Calculated properties

## Si$_{4}$O$_{5}$N$_{2}$ with an amorphous structure, one H2 molecule, at one cell's bottleneck, in a ring of 7 Si, 4 N and 3 O atoms, centred 2.22 Å from the nearest atom of the undisturbed glass, closest contact H to O 2.25 Å
r2SCAN on r2SCAN+rVV10 geometries results
remark: not checked against measurements; a learned potential made the glass
E$_{TS}$ − E$_{gas}$ for permeation (TS: highest point of the easiest path through the glass, gas: free-gas reference state): 0.34 eV
diffusion activation energy E$_{D}$ (maximum along the most favourable pathway through the glass, measured from the most stable site): 0.36 eV

## TiO$_{2}$ with an amorphous structure, one H2O molecule, at one cell's bottleneck, in a ring of 7 Ti and 7 O atoms, centred 1.6 Å from the nearest atom of the undisturbed glass, closest contact H to O 1.48 Å
rev-vdW-DF2 on r2SCAN+rVV10 geometries results
remark: not checked against measurements; a learned potential made the glass; bonds of the glass change; for the intact gas, which may also react with the glass; a lower path may be missing
E$_{TS}$ − E$_{gas}$ for permeation (TS: highest point of the easiest path through the glass, gas: free-gas reference state): 1.75 eV
diffusion activation energy E$_{D}$ (maximum along the most favourable pathway through the glass, measured from the most stable site): 2.27 eV

## GeS$_{2}$ with an amorphous structure, one H2O molecule, at the bottleneck of one simulation cell, centered 2.45 Å from the nearest atom of the unperturbed glass, shortest guest–host contact H···S 2.22 Å
r2SCAN+rVV10 results
remark: not checked against measurements; a learned potential made the glass
E$_{TS}$ − E$_{gas}$ for permeation (TS: highest point of the easiest path through the glass, gas: free-gas reference state): -0.09 eV
diffusion activation energy E$_{D}$ (maximum along the most favourable pathway through the glass, measured from the most stable site): 0.54 eV
ΔZPE (permeation barrier): 0.07 eV

## Y$_{2}$O$_{3}$ with an amorphous structure, one Ar atom, at the bottleneck of one simulation cell, centered 1.89 Å from the nearest atom of the unperturbed glass, shortest guest–host contact Ar···O 2.43 Å
PBE0-D3(BJ) on r2SCAN+rVV10 geometries results
remark: not checked against measurements; a learned potential made the glass; bonds of the glass change; the gas only turns or shifts at the saddle; the barrier is only a lower bound for its path; a lower path may be missing
E$_{TS}$ − E$_{gas}$ for permeation (TS: highest point of the easiest path through the glass, gas: free-gas reference state): 3.82 eV
diffusion activation energy E$_{D}$ (maximum along the most favourable pathway through the glass, measured from the most stable site): 2.86 eV

## SiO$_{2}$ with an amorphous structure, one NH3 molecule, at one cell's bottleneck, in a ring of 11 Si and 11 O atoms, centred 2.2 Å from the nearest atom of the undisturbed glass, closest contact H to O 2.10 Å
PBE0-D3(BJ) on r2SCAN+rVV10 geometries results
remark: not checked against measurements; a learned potential made the glass; a lower path may be missing
E$_{TS}$ − E$_{gas}$ for permeation (TS: highest point of the easiest path through the glass, gas: free-gas reference state): 0.49 eV
diffusion activation energy E$_{D}$ (maximum along the most favourable pathway through the glass, measured from the most stable site): 1.20 eV

## LaAlO$_{3}$ with an amorphous structure, one N2 molecule, at the bottleneck of one simulation cell, centered 1.47 Å from the nearest atom of the unperturbed glass, shortest guest–host contact N···O 2.46 Å
r2SCAN on r2SCAN+rVV10 geometries results
remark: not checked against measurements; a learned potential made the glass; bonds of the glass change; the gas only turns or shifts at the saddle; one of the path's saddles is unconfirmed, so the barrier may be too low; a lower path may be missing
E$_{TS}$ − E$_{gas}$ for permeation (TS: highest point of the easiest path through the glass, gas: free-gas reference state): 3.23 eV
diffusion activation energy E$_{D}$ (maximum along the most favourable pathway through the glass, measured from the most stable site): 2.33 eV

## amorphous GeSe2, one CO molecule, at one cell's bottleneck, centred 1.98 Å from the nearest atom of the undisturbed glass, closest contact O to Se 2.93 Å
rev-vdW-DF2 on r2SCAN+rVV10 geometries results
remark: not checked against measurements; a learned potential made the glass
E$_{TS}$ − E$_{gas}$ for permeation (TS: highest point of the easiest path through the glass, gas: free-gas reference state): 0.59 eV
diffusion activation energy E$_{D}$ (maximum along the most favourable pathway through the glass, measured from the most stable site): 0.79 eV

## HfO$_{2}$ with an amorphous structure, one triplet O2 molecule, at one cell's bottleneck, in a ring of 4 Hf and 4 O atoms, centred 1.73 Å from the nearest atom of the undisturbed glass, closest contact O to O 2.17 Å
PBE0-D3(BJ) on r2SCAN+rVV10 geometries results
remark: not checked against measurements; a learned potential made the glass; bonds of the glass change; the search can miss sites where the gas takes an electron or reacts; for the intact gas, which may also react with the glass; the gas is partly an ion, which semilocal DFT favours; some of the gas's spin passes to the glass; a lower path may be missing; the top is approximate, as no saddle converged
E$_{TS}$ − E$_{gas}$ for permeation (TS: highest point of the easiest path through the glass, gas: free-gas reference state): 3.84 eV
diffusion activation energy E$_{D}$ (maximum along the most favourable pathway through the glass, measured from the most stable site): 3.17 eV